First-principles data

r2SCAN+rVV10 predicts that FeC₂N₂S₂ [C2/m, no. 12] (uniaxially strained by -1.5% along [100]) (remark: not the ground state) has a net magnetic moment μ of 0.57 μB/atom.
rVV10 gives Li₂HfI₆ [P3̄1m, no. 162] (remark: doubtful) an electron band mass of 2.02 mₑ.